tetragonal LaPaO4 (I41/amd) by HSE06 → calculated band-gap energy 4.53 eV
monoclinic nitryl hexafluorobromate ((NO2)BrF6) (P2/m) by HSE06 → calculated band-gap energy 3.77 eV
orthorhombic LiCaBi (Pnma) by HSE06 → calculated band-gap energy 1.09 eV
B1 lead telluride by HSE06 → calculated band-gap energy 1.16 eV; vs measured: band gap 0.29 eV (bulk)
hexagonal SrNiSb (P63/mmc) by r2SCAN → calculated band-gap energy 0.00 eV
hexagonal CsAcHg4 (P6/mmm) by r2SCAN → calculated band-gap energy 0.00 eV
triclinic MoTe4I (P-1) by HSE06 → calculated band-gap energy 0.93 eV
Na2Si2O5 (Cc) by r²SCAN+rVV10 → calculated band-gap energy 4.83 eV